RPBE predicts that the (010) surface plane of AlInPAs (Cc) (slab thickness = 4.1 Å) has an ionization potential (IP) of 5.33 eV.

revTPSS predicts that the (001) surface of cubic CsO4Cl (F-43m) (8.1 Å film) has an ionization potential (IP) of 7.11 eV.

DFT-PBEsol gives the (10-10) surface plane of wurtzite magnesium telluride (slab thickness = 11.9 Å) an ionization potential (IP) of 5.88 eV.

DFT-PBE gives the (001) surface plane of beta-TaNO (slab thickness = 5.2 Å) an ionization potential (IP) of 6.41 eV.

HSE06@PBE predicts that the (11-20) surface of hexagonal CsMgCl3 (P63/mmc) (11.2 Å film) has an ionization potential (IP) of 7.78 eV.

DFT-PBE predicts that the (100) surface of orthorhombic ZnSb (Pbca) (9.4 Å film) has an ionization potential (IP) of 4.76 eV.

DFT-PBEsol predicts that the (110) surface plane of zinc-blende cuprous chloride (F-43m) (slab thickness = 16.9 Å) has an ionization potential (IP) of 5.42 eV.

DFT-PBE predicts that the (11-20) surface plane of Zn2SSe (R3m) (slab thickness = 7.8 Å) has an ionization potential (IP) of 5.84 eV.